Compound & Symmetry & Method & Remark & Result \\
\hline
AlN4ScY2 & P2/m, #10 & GGA-PBEsol & without LO-TO splitting & highest zone-center phonon 637 cm-1 \\
HfO5W & Pm, #6 & RPBE & - & volume 14 Å³/atom \\